With harmonic transition-state theory on rev-vdW-DF2, we obtain for the reaction AlH(iPr-amd)* → Al(iPr-amd)* + H* on Al/Cu-terminated η2-CuAl(001) (axes b < c < a) (iPr-amd: N,N'-diisopropylacetamidinate) (remark: this method missed its lab check on barriers; the barrier may be far too high, as the path may not begin at the reactant's lowest pose) a log10 of the forward rate coefficient in s⁻¹ at 200 °C of 4.6, a log10 of the forward rate coefficient in s⁻¹ at 300 °C of 6.7, a log10 of the forward rate coefficient in s⁻¹ at 400 °C of 8.1 and a 300 °C reverse rate constant per site at unit coverages, log10(k/s⁻¹) of 10.9. With harmonic transition-state theory on r²SCAN+rVV10//rev-vdW-DF2, we obtain for the reaction MoH2Cp2* → MoH2(cyclo[CCHCHCHCH])(Cp)* + H* on Si-terminated tetragonal MoSi2(112) precovered with 4.8 I per nm² (cell cross-section 1.65 nm^2) (remark: the same calculation in rev-vdW-DF2 missed its lab check on clean surfaces' barriers; the surface itself rearranges; the layer rearranges into a higher form than its reference, and a lower one may exist; may be too fast, as any rise to the separated fragments isn't counted) a log10 of the forward rate coefficient in s⁻¹ at 200 °C of 3.5, a log10 of the forward rate coefficient in s⁻¹ at 300 °C of 5.0 and a log10 of the forward rate coefficient in s⁻¹ at 400 °C of 6.1. Calculations on the elementary step HCOOH* → CHOH* + O* on Rh(111) precovered with 1.3 cyclopentadienyl groups per nm² (cell cross-section 1.57 nm^2) with harmonic transition-state theory on optB88-vdW//rev-vdW-DF2 (remark: the same calculation in rev-vdW-DF2 missed its lab check on clean surfaces' barriers) yield a log10 of the forward rate coefficient in s⁻¹ at 200 °C of 2.2, a log10 of the forward rate coefficient in s⁻¹ at 300 °C of 3.9, a log10 of the forward rate coefficient in s⁻¹ at 400 °C of 5.1 and a 300 °C reverse rate constant per site at unit coverages, log10(k/s⁻¹) of 5.9. With harmonic transition-state theory on optB88-vdW//rev-vdW-DF2, we obtain for the reaction Si2H6* → 2 SiH3* on Ru(10-15) precovered with 2.4 Me-amd per nm² (1.69 nm² cell, Me-amd: N,N'-dimethylacetamidinate) (remark: the same calculation in rev-vdW-DF2 missed its lab check on clean surfaces' barriers; an adsorbate has partly split; an adsorbed state may be short-lived; it may split as it lands; the barrier may be far too high, as the path may not begin at the reactant's lowest pose; only an estimate, as no saddle converged) a log10 of the forward rate coefficient in s⁻¹ at 200 °C of 6.5, a log10 of the forward rate coefficient in s⁻¹ at 300 °C of 7.6 and a log10 of the forward rate coefficient in s⁻¹ at 400 °C of 8.4. Calculations on the reaction Ni(CH2CHCH2)(Cp)* → Ni(CH2CHCH2)* + (Cp)* on Al/Ni-terminated NiAl(110) precovered with 5.3 CH3 per nm² (cell cross-section 0.94 nm^2) with harmonic transition-state theory on rev-vdW-DF2 (remark: this method missed its lab check on clean surfaces' barriers; the saddle has no imaginary mode on a rigid slab; a lower path may have been missed; DFT didn't follow the whole path; may be too fast, as any rise to the separated fragments isn't counted) yield a log10 of the forward rate coefficient in s⁻¹ at 200 °C of 0.8, a log10 of the forward rate coefficient in s⁻¹ at 300 °C of 2.8, a log10 of the forward rate coefficient in s⁻¹ at 400 °C of 4.2 and a log10 of the probability of reaction per impinging gas molecule at 300 °C, provided the layer does not block it of -8.8. Calculations on the reaction Cu(dmap)2* → Cu(CH3N(CH3)CH2C(CH3)O)(dmap)* + H* on Al-terminated θ-CuAl2(001) precovered with 5.5 C2H5 per nm² (1.83 nm² cell, dmap: 1-dimethylamino-2-propoxide) with harmonic transition-state theory on r²SCAN+rVV10//rev-vdW-DF2 (remark: the same calculation in rev-vdW-DF2 missed its lab check on clean surfaces' barriers; the surface itself rearranges; the layer rearranges into a higher form than its reference, and a lower one may exist; an adsorbed state may be short-lived; it may split as it lands; may be too fast, as any rise to the separated fragments isn't counted) yield a log10 of the forward rate coefficient in s⁻¹ at 200 °C of -7.0, a log10 of the forward rate coefficient in s⁻¹ at 300 °C of -3.4 and a log10 of the forward rate coefficient in s⁻¹ at 400 °C of -0.8. Calculations on the reaction Al(CH3)* + H* → Al* + CH4* on Al-terminated D023-ZrAl3(110) with harmonic transition-state theory on RPBE//rev-vdW-DF2 yield a base-10 logarithm of the per-site forward rate constant in s⁻¹ at 200 °C and unit coverages of -7.4, a base-10 logarithm of the per-site forward rate constant in s⁻¹ at 300 °C and unit coverages of -3.8, a base-10 logarithm of the per-site forward rate constant in s⁻¹ at 400 °C and unit coverages of -1.3 and a 300 °C reverse rate constant per site at unit coverages, log10(k/s⁻¹) of -6.0. Calculations on the reaction of adsorbed ZrCl4 with adsorbed SiCl3 to adsorbed ZrCl3 and adsorbed SiCl4 on Si-terminated ZrSi2(021) (axes c < a < b) with harmonic transition-state theory on rev-vdW-DF2 (remark: this method missed its lab check on barriers; close to its periodic image, so may depend on the cell's size; a lower path, on which other bonds change too, may exist; further bonds break past the saddle) yield a base-10 logarithm of the per-site forward rate constant in s⁻¹ at 200 °C and unit coverages of -4.1, a base-10 logarithm of the per-site forward rate constant in s⁻¹ at 300 °C and unit coverages of -1.1, a base-10 logarithm of the per-site forward rate constant in s⁻¹ at 400 °C and unit coverages of 0.9 and a 300 °C reverse rate constant per site at unit coverages, log10(k/s⁻¹) of 7.1. With harmonic transition-state theory on RPBE//rev-vdW-DF2, we obtain for the elementary step CH3CH(CH3)OH* → CH3C(CH3)OH* + H* on CH2CHCH2-covered Mo(110) with 2.7 preadsorbed CH2CHCH2 per nm² (cell cross-section 1.12 nm^2) (remark: may be too fast, as any rise to the separated fragments isn't counted; the reactant is unbound in this method, so this means little) a log10 of the forward rate coefficient in s⁻¹ at 200 °C of -1.3, a log10 of the forward rate coefficient in s⁻¹ at 300 °C of 1.2 and a log10 of the forward rate coefficient in s⁻¹ at 400 °C of 3.0. With harmonic transition-state theory on optB88-vdW//rev-vdW-DF2, we obtain for the reaction cyclo[C(CH2CH3)CH2CH2CHCH]* → EtCpH* + H* on Al-terminated Ni2Al3(10-11) (EtCpH: 1-ethylcyclopentadiene) (remark: the same calculation in rev-vdW-DF2 missed its lab check on barriers) a log10 of the forward rate coefficient in s⁻¹ at 200 °C of 2.8, a log10 of the forward rate coefficient in s⁻¹ at 300 °C of 4.6, a log10 of the forward rate coefficient in s⁻¹ at 400 °C of 5.9 and a 300 °C reverse rate constant per site at unit coverages, log10(k/s⁻¹) of 3.5. Calculations on the elementary step CH3CH(CH3)CH3* → CH3C(CH3)CH3* + H* at the Al/Ru-terminated (110) surface of RuAl with harmonic transition-state theory on rev-vdW-DF2 (remark: this method missed its lab check on barriers) yield a log10 of the forward rate coefficient in s⁻¹ at 200 °C of 4.4, a log10 of the forward rate coefficient in s⁻¹ at 300 °C of 5.8, a log10 of the forward rate coefficient in s⁻¹ at 400 °C of 6.8, a 300 °C reverse rate constant per site at unit coverages, log10(k/s⁻¹) of 7.4 and a common logarithm of the reaction probability per molecule striking the surface from the gas at 300 °C of -4.8. Calculations on the reaction MoCl* → Mo* + Cl* on Si-terminated Mo3Si(110) precovered with 5.9 O per nm² (1.35 nm² cell) with harmonic transition-state theory on r²SCAN+rVV10//rev-vdW-DF2 (remark: the same calculation in rev-vdW-DF2 missed its lab check on clean surfaces' barriers; the barrier may be too high, as the path starts above the reactants' lowest state; the layer rearranges into a higher form than its reference, and a lower one may exist) yield a log10 of the forward rate coefficient in s⁻¹ at 200 °C of -0.4, a log10 of the forward rate coefficient in s⁻¹ at 300 °C of 1.8 and a log10 of the forward rate coefficient in s⁻¹ at 400 °C of 3.4.